First-principles data

harmonic transition-state theory on RPBE//rev-vdW-DF2 run on reaction Cu(P(CH3)3)(acac)* → Cu(acac)* + P(CH3)3* on Al-terminated θ-CuAl2(001), acac: acetylacetonate (remark: a bond is so stretched that an adsorbate may be little more than its pieces; the barrier may be far too high, as the path may not begin at the reactant's lowest pose) finished: 200 °C forward rate constant, log10(k/s⁻¹) = 4.3, 300 °C forward rate constant, log10(k/s⁻¹) = 5.7, 400 °C forward rate constant, log10(k/s⁻¹) = 6.7